HSE06 (relaxed in HSE06) gives F interstitial in amorphous In-Ga-Zn-O (In:Ga:Zn = 2:1:1) (site of a threefold-coordinated fluoride anion at charge -1, F–In distances of 2.26, 2.44 and 2.47 Å, Fermi energy at the conduction band edge, with respect to ½F2) (remark: a learned potential made the glass; not checked against measurements; one site in one model) a formation energy (charge -1) of -2.88 eV.
r²SCAN+rVV10//rev-vdW-DF2 gives the surface dissociation step SiH2I* + * → SiH2* + I* on Co/Si-terminated CoSi(100) (remark: not checked against measurements; the slab's lower magnetic state isn't used) a reaction energy (each species adsorbed separately) of 0.15 eV.